trigonal BaNa2O2 (space group P-3m1, trigonal) | r2SCAN+rVV10 | magnetic moment per atom 0.0 Bohr magnetons per atom
orthorhombic FK2RbSe (space group Pna21, orthorhombic) | r2SCAN | magnetic moment per atom 0.0 Bohr magnetons per atom
tetragonal AsLaOPd (space group P4/nmm, tetragonal) | r2SCAN | magnetic moment per atom 0.0 Bohr magnetons per atom
tetragonal C2CuNiY2 (space group I4/mmm, tetragonal) | PBEsol | magnetic moment per atom 0.0 Bohr magnetons per atom
BaSrMg4Mn2Rh3Pd4 (space group Cm) | r2SCAN+rVV10 | magnetic moment per atom 0.0 Bohr magnetons per atom
monoclinic Al2KNi2O12SbSi2 (space group C2, monoclinic) | r2SCAN+U | magnetic moment per atom 0.0 Bohr magnetons per atom
B20 RuSi | r2SCAN | magnetic moment per atom 0.0 Bohr magnetons per atom
trigonal CaO7Te2 (space group P3121, trigonal) | r2SCAN | magnetic moment per atom 0.0 Bohr magnetons per atom
orthorhombic BiFeS3 (space group Pcca, orthorhombic) | r2SCAN+rVV10 | magnetic moment per atom 0.0 Bohr magnetons per atom
orthorhombic CrHf2N4 (space group Pnma, orthorhombic) | r2SCAN (remark: the magnetic order is undecided) | magnetic moment per atom 0.3 Bohr magnetons per atom
YThSi2 (space group Cmcm) | r2SCAN | magnetic moment per atom 0.0 Bohr magnetons per atom
VP2 (space group I4/mcm) | r2SCAN | magnetic moment per atom 0.0 Bohr magnetons per atom
SnGeO4 (space group Pbcn) | r2SCAN | magnetic moment per atom 0.0 Bohr magnetons per atom
rhombohedral C8Hf9O2 (space group R-3m, rhombohedral) | r2SCAN+rVV10 | magnetic moment per atom 0.0 Bohr magnetons per atom
orthorhombic AsHf4N4Te (space group Cmmm, orthorhombic) | r2SCAN | magnetic moment per atom 0.0 Bohr magnetons per atom
orthorhombic Co2NS4 (space group Pca21, orthorhombic) | r2SCAN+rVV10 (remark: the magnetic order is undecided) | magnetic moment per atom 0.3 Bohr magnetons per atom
cubic Pt2ScZr (space group Fm-3m, cubic) | r2SCAN | magnetic moment per atom 0.0 Bohr magnetons per atom
orthorhombic BNi3 (space group Pnma, orthorhombic) | revTPSS | magnetic moment per atom 0.0 Bohr magnetons per atom
monoclinic C2Cs2O4 (space group P21/c, monoclinic) | r2SCAN+rVV10 | magnetic moment per atom 0.0 Bohr magnetons per atom
Sr2La2Cu2CoO10 (space group I4/mmm) | r2SCAN (remark: the magnetic order is undecided) | magnetic moment per atom 0.1 Bohr magnetons per atom
rhombohedral Mg19OsS20 (space group R-3m, rhombohedral) | r2SCAN+rVV10 | magnetic moment per atom 0.0 Bohr magnetons per atom
tetragonal As2Fe42Ge13W (space group I4mm, tetragonal) | r2SCAN (remark: the magnetic order is undecided) | magnetic moment per atom 1.9 Bohr magnetons per atom
monoclinic AsInMg (space group P21/m, monoclinic) | r2SCAN | magnetic moment per atom 0.0 Bohr magnetons per atom
Ti6Nb21C26 (space group Fm-3m) | r2SCAN | magnetic moment per atom 0.0 Bohr magnetons per atom